crystal & system & method & remark & initial-state ΔBE(O 1s) vs. the O mean in the defect-free film [eV] & O 1s binding energy shift in the initial-state approximation, relative to the same atom without the defect [eV] \\
\hline
amorphous InGaZnO4 of low density (5.53 g/cm³) & O atom (bonded to 1 In, 1 Ga and 1 Zn; 3.38 Å from the defect) at an O vacancy (charge 0; the missing O was bonded to 1 In, 1 Ga and 1 Zn; nearest metals Zn at 1.4 Å, Ga at 1.7 Å, In at 1.9 Å, Zn at 2.8 Å and Zn at 3.4 Å) & DFT-r2SCAN & not checked against measurements; a learned potential made the glass; with the core hole its sign may differ & -0.13 & 0.06 \\